crystal	space group	method	ρ [g/cm3]	average nearest-neighbor distance [Å]	a-axis lattice constant [Å]	c [Å]	average distance from the Cd site to its 14 nearest neighbors [Å]
ScCdAg2	P4mm	r²SCAN	8.005	2.889	3.450	6.502	3.149